At the DFT-HSE06 level, Hf on Al's site next to Hf on Al's site in rhombohedral LaAlO3 (R-3c) (remark: the host may rearrange around Hf_Al–Hf_Al(-1)) shows a binding energy E_b for Fermi level at the conduction band minimum (energy cost of separating the pair) of 0.98 eV.

According to DFT-HSE06, Cl_O-Sr_Zr in monoclinic zirconia (remark: the host may rearrange around Cl_O(+3); the host may rearrange around Sr_Zr(+2)) has a binding energy E_b for Fermi level at the host's own trapped hole's level (energy cost of separating the pair) of 0.83 eV.

At the PBE0 level, Ba_Hf-C_O in baddeleyite-type hafnium oxide (remark: the host may rearrange around Ba_Hf–C_O(+4); Ba_Hf–C_O(+4) may not be converged; the host may rearrange around C_O(+6); C_O(+6) may not be converged) shows a binding energy E_b for Ba_Hf′′ + C_O^{••••••} → (Ba_Hf–C_O)^{••••} (energy cost of separating the pair) of 4.25 eV.

According to DFT-HSE06, Y on Ge's site next to Y on Ge's site in α-quartz GeO2 (P3121) (remark: Y_Ge can rearrange into a lower defect) has a binding energy E_b for Fermi level in the middle of the gap (energy cost of separating the pair) of 0.69 eV and a binding energy E_b for neutral defects (energy cost of separating the pair) of 2.70 eV.

At the DFT-HSE06 level, Cl_O-Hf_Al in alpha-alumina (remark: Cl_O–Hf_Al(0) is lower with its parts further apart) shows a binding energy E_b for Cl_O^{•} + Hf_Al′ → (Cl_O–Hf_Al)^{×} (energy cost of separating the pair) of 0.70 eV.

According to DFT-HSE06, C_N-O_N in sinoite (disilicon dinitride oxide) (remark: C_N–O_N(0) is lower with its parts further apart) has a binding energy E_b for C_N′ + O_N^{•} → (C_N–O_N)^{×} (energy cost of separating the pair) of 0.95 eV.

At the DFT-HSE06 level, Y on Sn's site next to Y on Sn's site in α-SnO (P4/nmm) shows a binding energy E_b for Fermi level at the conduction band minimum (energy cost of separating the pair) of 0.78 eV and a binding energy E_b for neutral defects (energy cost of separating the pair) of 0.78 eV.

According to DFT-r2SCAN, F on O's site next to N on O's site in alpha-quartz SiO2 (P3221) (remark: F_O–N_O(0) is lower with its parts further apart) has a binding energy E_b for F_O^{•} + N_O′ → (F_O–N_O)^{×} (energy cost of separating the pair) of 1.57 eV.